Simulation summary

rev-vdW-DF2 run on Ru in place of one N atom 2.1 Å below the TiN(100) surface, Ru moves off-site on relaxation (remark: this method missed its lab check on pure metals) finished: substitution energy (Ru taken from solid Ru, N returned to gaseous NH3 minus 3/2 H2) = 6.90 eV, segregation energy relative to the equivalent site 4.3 Å below the surface (negative if this site is favored) = -0.69 eV
B2GP-PLYP-D3(BJ)//ωB97X-D3(BJ) run on VF4 → VF3 + F (gas phase) (remark: not checked against measurements; a structure keeps a stray imaginary mode) finished: bond dissociation energy at 0 K = 4.64 eV
LDA on r2SCAN+rVV10 geometries run on freestanding Hf0.5Zr0.5O2 membrane with (110) faces and 6 cation layers, derived from the tetragonal P42/nmc polymorph, indices based on a 3.6 × 3.6 × 5.2 Å unit cell, layered Hf/Zr ordering, 3 adsorbed H2O per face, 26 Å² surface cell (remark: not checked against measurements; some molecules are loosely bound and turn easily; sensitive to the arrangement of H) finished: size of the vacuum-level shift from one face to the other = 0.32 eV
ωB97M-V//PBE0-D3(BJ) run on gas-phase reaction SiH2(NEt2)2 → SiH(NEt2)2 + H finished: bond dissociation energy at 298 K (as an enthalpy) = 392.5 kJ mol⁻¹, Gibbs energy change on reaction at 298 K and 1 bar = 358 kJ mol⁻¹, Gibbs energy change on reaction at 500 K and 1 bar = 333 kJ mol⁻¹, Gibbs energy change on reaction at 700 K and 1 bar = 308 kJ mol⁻¹
r2SCAN ΔSCF on r2SCAN+rVV10 geometries run on hydroxylated (-111) face of monoclinic-phase HfO2 bearing 2.3 terminal and 2.3 bridging OH groups per square nanometer, Hf atom (in Cl3Hf; bonded to 3 Cl, and to 3 O of the surface) of reacted HfCl4 (split into Cl3Hf (on Hf and O) and Cl (on Hf)), at a coverage of 0.76/nm² (remark: not checked against measurements; other products may be lower; less sure for a transition metal in a compound) finished: hafnium 4f7/2 core-electron binding energy shift (ΔCEBE) from Hf bonded to 4 Cl in gaseous HfCl4 = -2.35 eV, initial-state component of the Hf 4f7/2 binding energy shift with respect to Hf coordinated by 4 Cl atoms in gaseous HfCl4 = -1.12 eV, final-state effect on the Hf 4f7/2 core-electron binding energy shift from Hf bonded to 4 Cl in gaseous HfCl4 = -1.23 eV
PBE0-D3(BJ)/SMD//B3LYP-D4 run on the aqueous cleavage of the Si-O bond of SiF3-OSi(OH)3 (a cluster model of SiO2) by HF with H3O⁺, 3 further explicit waters, etchant at 1 mol/L, its parts already together, associative path (remark: this method missed its lab check; the change with temperature is unreliable) finished: log₁₀(k_TST/s⁻¹) per bond (80 °C, [preassociated etchant] = 1 M) = 4.1
r2SCAN+rVV10 run on α-PbO2-type (TiO2)_8 cell with 1 Ti → C, P1, fully optimized at zero pressure (remark: not checked against measurements; the α-PbO2-type cell's phonons weren't tested) finished: shortest lattice parameter = 4.599 Å, second-longest lattice constant = 4.886 Å, largest of the lattice constants a, b and c = 5.498 Å, cell volume divided by the number of formula units = 30.88 Å³, maximum atomic displacement from ideal positions = 1.17 Å
r2SCAN+rVV10 run on amorphous SiO2 surface model (OH coverage = 4.1 nm⁻²), band of the Si-O stretch of OH bonded to Si (mixed with the bend of OH bonded to Si; motion of the slab's own bonds; one mode per cell) at the reacting site before the step O-H* + O-Hf(NEtMe)3* → (O)2Hf(NEtMe)2* + HNEtMe (earlier: Hf(NEtMe)4 binds at O-H and loses NEtMe as HNEtMe), 1.5 nm² surface cell (remark: such values missed their lab check in r2SCAN+rVV10; one small patch, and a learned potential made the glass) finished: vibrational frequency in the harmonic approximation = 971 cm⁻¹